First-principles data

compound & symmetry & system & method & remark & result \\
\hline
ZnSnAsP & I2$_{1}$2$_{1}$2$_{1}$ & +2.4% [100] uniaxial strain & evGW@r2SCAN & - & computed smallest direct gap 1.068 eV \\
Y8Pd & P-62m & - & r²SCAN & - & a-axis length 9.208 Å; unit-cell edge length c 3.742 Å; density ρ 4.942 g/cm3; avg. NN distance r$_{NN}$ 3.186 Å; min. Y–1NN distance 2.923 Å; d$_{max}$ from Y to its first coordination shell 3.831 Å \\
SnPbCd$_{2}$Br$_{4}$I$_{4}$ & P$\bar{1}$ & biaxial ε$_{∥}$ = +0.75%, (100) plane & HSE06 & - & electron band mass 0.36 m_0 \\
C$_{7}$H$_{8}$S & P2$_{1}$ & at 2 GPa & LDA & - & orientationally averaged effective hole mass (harmonic average) 6.492 m_0 \\
InGaPSb & P3m1 & - & r²SCAN & - & formation energy from the elements -0.29 eV per atom \\
InNiF$_{3}$ & Pm$\bar{3}$m & - & mBJ & - & total magnetic moment per atom 0.00 μB per atom \\
Ta4CoW5 & P4/mmm & - & PBEsol & without LO-TO splitting & highest-frequency Γ mode without LO–TO splitting 223 cm^-1 \\
Ni3Si & Fm-3m & on the lattice of Fe3Si & SCAN+rVV10 & - & total magnetic moment per atom 0.00 μB per atom \\
Ca2Ni3As & R-3m & +1.2% shear strain between [0001] and [11-20] & r²SCAN & - & near-Fermi-level density of states (DOS, window half-width ≈ 0.2 eV) 0.540 states/eV per atom; total energy per atom referenced to zero strain 0.242 meV atom⁻¹; shearing stress (τ) 0.398 GPa \\
AgCuAl2S4 & I-42m & - & PBEsol & - & electron band mass 0.21 m_0 \\
Zr4NiCu & I422 & - & PBEsol & - & computed energy band gap 0.00 eV \\
ZrSn$_{4}$S$_{7}$Se$_{3}$ & P3m1 & - & r2SCAN+rVV10 & - & orientationally averaged effective hole mass (harmonic average) 0.372 m_0 \\
Sc3Au2Cu & P-3m1 & - & PBEsol & without LO-TO splitting & highest-frequency Γ mode without LO–TO splitting 230 cm^-1 \\
Fe$_{14}$AlSn & Cmmm & biaxial ε$_{∥}$ = -2%, (010) plane & r²SCAN & doubtful & total energy per atom referenced to zero strain 10.11 meV atom⁻¹; ⟨σ$_{∥}$⟩ (tension positive) -7.143 GPa \\
YZr$_{4}$TiGe$_{4}$ & P4/m & - & SevenNet-l3i5 (machine-learned potential) & without LO-TO splitting & highest-frequency Γ mode without LO–TO splitting 236 cm^-1 \\
V$_{3}$FeAl$_{2}$C$_{2}$ & P3m1 & biaxial ε$_{∥}$ = -1%, (0001) plane & r²SCAN & - & a-axis length 2.861 Å; unit-cell edge length c 12.89 Å; density ρ 5.210 g/cm3; avg. NN distance r$_{NN}$ 2.153 Å; min. C–1NN distance 1.957 Å; d$_{max}$ from C to its first coordination shell 2.007 Å \\
V$_{5}$Co & Cmmm & biaxial ε$_{∥}$ = +1.5%, (001) plane & PET-OMat-S (machine-learned potential) & - & total energy per atom referenced to zero strain 3.585 meV atom⁻¹; ⟨σ$_{∥}$⟩ (tension positive) 2.901 GPa \\
Ir$_{3}$NiSi$_{2}$ & P$\bar{4}$m2 & - & HSE06 & - & computed energy band gap 0.00 eV \\
BaPb$_{2}$Te$_{3}$ & P$\bar{3}$m1 & - & vdW-DF2 & - & computed energy band gap 1.29 eV \\
Zr2FeCo2 & Immm & - & PBEsol & - & total magnetic moment per atom 0.52 μB per atom \\
NbW$_{2}$MoS$_{8}$ & P3m1 & +1.2% [1$\bar{1}$00] uniaxial strain & r²SCAN & - & near-Fermi-level density of states (DOS, window half-width ≈ 0.4 eV) 0.195 states/eV per atom \\
GeCSn$_{6}$ & Cmm2 & - & PBEsol & doubtful & near-Fermi-level density of states (DOS, window half-width ≈ 0.2 eV) 0.250 states/eV per atom \\
ScRhGe & P$\bar{6}$2m & - & r2SCAN+rVV10 & - & atomic volume 16.3 A^3/atom \\
cubic ZrCuF6 & Fm-3m & - & LDA & doubtful: it includes the strain energy of another functional's geometry & formation energy from the elements -3.04 eV per atom \\